{"formula": "bare Si(100) p(2×2) surface with tilted dimers", "case": "N atom (bonded to 2 C and Sn, and to Si of the surface) of intact adsorbed Sn(NMe2)4, surface coverage 0.85 nm⁻²", "xc": "HSE06 ΔSCF on r²SCAN+rVV10 geometries", "remark": "its lab check passed, but had no case like this; at best metastable, as a reacted form is lower", "N 1s core-electron binding energy (CEBE) from the adsorbate-free substrate's vacuum level on a scale anchored to one measured line [eV]": 404.78}
{"formula": "amorphous 1:4:1 indium-gallium-zinc oxide", "case": "Ga atom (neighbours O at 1.86, 1.88, 2.14, 2.14 and 2.33 Å; nearest metal Ga at 2.68 Å; 3.41 Å from the defect) at an O vacancy holding one H (charge 0; as H on metal; the missing O was bonded to 2 Ga; nearest metals Ga at 1.8 Å, Ga at 2.5 Å, Zn at 2.7 Å, Ga at 2.8 Å and Zn at 3.0 Å)", "xc": "HSE06 on r²SCAN geometries", "remark": "not checked against measurements; a learned potential made the glass; this method's Ga and In couplings were 30 to 70% too small in two measured radicals; the isotropic part lacks core polarization; this form is never the stable one in HSE06", "isotropic hyperfine coupling a_iso of gallium-69 [MHz]": 626, "⁶⁹Ga hyperfine tensor principal component with the smallest absolute value [MHz]": 598, "intermediate-magnitude ⁶⁹Ga A-tensor principal component [MHz]": 603, "principal value of A(⁶⁹Ga) with the largest magnitude [MHz]": 676}
{"formula": "technetium–platinum neutral-atom pair in isolation", "case": "lowest electronic state obtained, classical binary collision, repulsive part of the potential only, energy in the centre-of-mass frame", "xc": "scalar-relativistic Hartree-Fock", "remark": "not checked against measurements", "cross section for momentum transfer at an energy of 100 eV [Å²]": 5.03, "cross section for momentum transfer at an energy of 300 eV [Å²]": 3.36, "cross section for momentum transfer at an energy of 1000 eV [Å²]": 2.01, "cross section for momentum transfer at an energy of 3000 eV [Å²]": 1.13}
{"formula": "loss of one H atom from adsorbed AlH2I to the Cu(111) surface, leaving AlHI* and H*", "xc": "rev-vdW-DF2", "Al-H bond length in the transition state (breaking bond) [Å]": 1.97, "absolute value of the transition-state imaginary frequency, frozen slab [cm⁻¹]": 139, "q_Bader(ads) at the TS [e]": 0.30, "ZPVE correction to the forward barrier height [eV]": -0.06}